DFT results

formula	system	theory	remark	result
β-Si₃N₄(0001) with surface group densities of 6.0 nm⁻² (OH) and 6.0 nm⁻² (NH)	reaction Ru(tmm)(CO)3 → Ru(tmm)(CO)2* + CO (Ru(tmm)(CO)3 = tricarbonyl(trimethylenemethane)ruthenium) at a full inhibitor layer of (dimethylamino)trimethylsilane (bound by SiMe3(NMe2) + H* → SiC3H9* + C2H7N; 2.0 per nm²), 1.50 nm² cell, gas at 10 Pa	transition-state theory on r2SCAN+rVV10	not checked against measurements; a higher saddle may lie on the way; an unconfirmed saddle; the slab has a lower form; with estimated vibrations	log10(r_net / s⁻¹) per site at 150 °C, competing reactions neglected -30.5; log10(r_net / s⁻¹) per site at 250 °C, competing reactions neglected -24.7; log10(r_net / s⁻¹) per site at 350 °C, competing reactions neglected -20.7
amorphous HfO₂ surface bearing 6.7 OH groups per nm²	reaction O-H* + Ru(tmm)(CO)3 → O-Ru(CO)3(tmm·H)* (Ru(tmm)(CO)3 = tricarbonyl(trimethylenemethane)ruthenium) at a full inhibitor layer of 3-hexyne (bound by hexyne + H* → C6H11*; 2.5 per nm²), 1.19 nm² cell, gas at 10 Pa	transition-state theory on HSE06-D3(BJ)//r2SCAN+rVV10	not checked against measurements; one patch of a glass that a learned potential made; the product can fall back, so it assumes a further step that takes 1 s; with estimated vibrations	log10(r_net / s⁻¹) per site at 150 °C, competing reactions neglected -29.7; log10(r_net / s⁻¹) per site at 250 °C, competing reactions neglected -25.1; log10(r_net / s⁻¹) per site at 350 °C, competing reactions neglected -23.3
amorphous Al2O3 with 7.2 OH per nm²	reaction Ta(NMe2)5 → Ta(NMe2)4* + NMe2* (Ta(NMe2)5 = pentakis(dimethylamido)tantalum), 1.11 nm² cell, gas at 10 Pa	transition-state theory on r2SCAN+rVV10	this method missed its lab check on sticking probabilities; a higher saddle may lie on the way; a lower path may exist; crowded by its periodic images; includes a rearrangement of the surface; one patch of a glass that a learned potential made; other bonds change too; the slab has a lower form; with estimated vibrations	log10(r_net / s⁻¹) per site at 150 °C, competing reactions neglected -19.2; log10(r_net / s⁻¹) per site at 250 °C, competing reactions neglected -15.9; log10(r_net / s⁻¹) per site at 350 °C, competing reactions neglected -13.8; log10(r_net / s⁻¹) per site at 450 °C, competing reactions neglected -12.3
native-oxide model for ruthenium consisting of a disordered RuO₂ layer on Ru(0001) with 3.8 OH per square nanometre	reaction Ru(tmm)(CO)3 → Ru(tmm)(CO)2* + CO (Ru(tmm)(CO)3 = tricarbonyl(trimethylenemethane)ruthenium) at a full inhibitor layer of bis(dimethylamino)dimethylsilane (bound by SiMe2(NMe2)2 + H* → SiC4H12N* + C2H7N; 1.9 per nm²), less one molecule per cell,, 1.57 nm² cell, gas at 10 Pa	transition-state theory on rev-vdW-DF2//r2SCAN+rVV10	not checked against measurements; an unconfirmed saddle; its electronic state is in doubt; one patch of a glass that a learned potential made; with estimated vibrations	log10(r_net / s⁻¹) per site at 150 °C, competing reactions neglected -12.0; log10(r_net / s⁻¹) per site at 250 °C, competing reactions neglected -9.9; log10(r_net / s⁻¹) per site at 350 °C, competing reactions neglected -8.5
bare W(110)	reaction Mo(NMe2)4 → Mo(NMe2)3* + NMe2* (Mo(NMe2)4 = tetrakis(dimethylamido)molybdenum) at a full inhibitor layer of aniline (bound by aniline → C6H6N* + ½ H2; 2.0 per nm²), 1.48 nm² cell, gas at 10 Pa	transition-state theory on r2SCAN+rVV10	not checked against measurements; a product has no bond to the surface, and might desorb; its electronic state is in doubt; the product can fall back, so it assumes a further step that takes 1 s; with estimated vibrations	log10(r_net / s⁻¹) per site at 150 °C, competing reactions neglected -17.9; log10(r_net / s⁻¹) per site at 250 °C, competing reactions neglected -17.8; log10(r_net / s⁻¹) per site at 350 °C, competing reactions neglected -17.8
amorphous SiO₂ surface bearing 4.1 OH groups per nm²	reaction O-[C5H15N2Si]* + Ru(EtCp)2 → O-Ru(EtCp)* + [C5H15N2Si]EtCp (Ru(EtCp)2 = bis(ethylcyclopentadienyl)ruthenium) at a full inhibitor layer of tris(dimethylamino)(methyl)silane (bound by SiMe(NMe2)3 + H* → SiC5H15N2* + C2H7N; 1.4 per nm²), less one molecule per cell,, 1.45 nm² cell, gas at 10 Pa	transition-state theory on optB88-vdW//r2SCAN+rVV10	not checked against measurements; from a constrained structure, not a true saddle; one patch of a glass that a learned potential made; the final products' energy is unknown; the slab has a lower form; with estimated vibrations	log10(r_net / s⁻¹) per site at 150 °C, competing reactions neglected -48.0; log10(r_net / s⁻¹) per site at 250 °C, competing reactions neglected -37.6; log10(r_net / s⁻¹) per site at 350 °C, competing reactions neglected -31.8
clean (0001) facet of Ru	reaction Ta(NMe2)5 → Ta(NMe2)4* + NMe2* (Ta(NMe2)5 = pentakis(dimethylamido)tantalum) at a full inhibitor layer of aniline (bound by aniline → C6H6N* + ½ H2; 1.9 per nm²), 1.57 nm² cell, gas at 10 Pa	transition-state theory on optB88-vdW//r2SCAN+rVV10	not checked against measurements; a product has no bond to the surface, and might desorb; the product can fall back, so it assumes a further step that takes 1 s; with estimated vibrations	log10(r_net / s⁻¹) per site at 150 °C, competing reactions neglected -16.2; log10(r_net / s⁻¹) per site at 250 °C, competing reactions neglected -14.4; log10(r_net / s⁻¹) per site at 350 °C, competing reactions neglected -14.0
clean (110) facet of Mo	reaction GaCl3 → GaCl2* + Cl* at a full inhibitor layer of (dimethylamino)trimethylsilane (bound by SiMe3(NMe2) → SiC5H14N* + ½ H2; 2.0 per nm²), 1.54 nm² cell, gas at 10 Pa	transition-state theory on optB88-vdW//r2SCAN+rVV10	not checked against measurements; a lower path may exist; from a constrained structure, not a true saddle; other bonds change too; the inhibitors move aside, over an unknown barrier; the top may be a constrained point on the way into the layer; with estimated vibrations	log10(r_net / s⁻¹) per site at 150 °C, competing reactions neglected -8.8; log10(r_net / s⁻¹) per site at 250 °C, competing reactions neglected -4.6; log10(r_net / s⁻¹) per site at 350 °C, competing reactions neglected -1.7
clean (111) facet of Cu	reaction HfCp(NMe2)3 → Hf(C5H5)(NMe2)2* + NMe2* (HfCp(NMe2)3 = (cyclopentadienyl)tris(dimethylamido)hafnium) at a full inhibitor layer of hexanethiol (bound by HexSH → C6H13S* + ½ H2; 6.1 per nm²), 1.48 nm² cell, gas at 10 Pa	transition-state theory on optB88-vdW//r2SCAN+rVV10	not checked against measurements; a surface atom is drawn up, over an unknown barrier; from a constrained structure, not a true saddle; its electronic state is in doubt; the final products' energy is unknown; with estimated vibrations	log10(r_net / s⁻¹) per site at 150 °C, competing reactions neglected -43.3; log10(r_net / s⁻¹) per site at 250 °C, competing reactions neglected -36.1; log10(r_net / s⁻¹) per site at 350 °C, competing reactions neglected -31.1
clean (0001) facet of Co	reaction CoCp2 → Co(C5H5)* + C5H5* (CoCp2 = bis(cyclopentadienyl)cobalt) at a full inhibitor layer of acetylacetone (enol) (bound by Hacac → C5H7O2* + ½ H2; 2.7 per nm²), 1.47 nm² cell, gas at 10 Pa	transition-state theory on optB88-vdW//r2SCAN+rVV10	not checked against measurements; a structure isn't fully relaxed; a surface atom is drawn up, over an unknown barrier; from a constrained structure, not a true saddle; the final products' energy is unknown; the inhibitors move aside, over an unknown barrier; with estimated vibrations	log10(r_net / s⁻¹) per site at 150 °C, competing reactions neglected -49.4; log10(r_net / s⁻¹) per site at 250 °C, competing reactions neglected -40.2; log10(r_net / s⁻¹) per site at 350 °C, competing reactions neglected -34.0
bare TiN(100)	reaction [C2H3O2]* + RuCp2 → C5H5* + [C2H3O2]Ru(C5H5)* (RuCp2 = bis(cyclopentadienyl)ruthenium) at a full inhibitor layer of acetic acid (bound by AcOH → C2H3O2* + ½ H2; 5.6 per nm²), 1.78 nm² cell, gas at 10 Pa	transition-state theory on rev-vdW-DF2//r2SCAN+rVV10	not checked against measurements; from a constrained structure, not a true saddle; the final products' energy is unknown; with estimated vibrations	log10(r_net / s⁻¹) per site at 150 °C, competing reactions neglected -44.0; log10(r_net / s⁻¹) per site at 250 °C, competing reactions neglected -35.5; log10(r_net / s⁻¹) per site at 350 °C, competing reactions neglected -29.7
hydroxylated m-ZrO₂(1̄11) with 4.5 × 10¹⁴ bridging OH/cm²	reaction O-H* + HfCl4 → O-HfCl3* + HCl at a full inhibitor layer of butanethiol (bound by BuSH + OH* → C4H9S* + H2O; 3.0 per nm²), 1.33 nm² cell, gas at 10 Pa	transition-state theory on ωB97M-V//r2SCAN+rVV10	not checked against measurements; from a constrained structure, not a true saddle; the products lie above the transition state; with estimated vibrations	log10(r_net / s⁻¹) per site at 150 °C, competing reactions neglected -2.2; log10(r_net / s⁻¹) per site at 250 °C, competing reactions neglected 0.7; log10(r_net / s⁻¹) per site at 350 °C, competing reactions neglected 2.7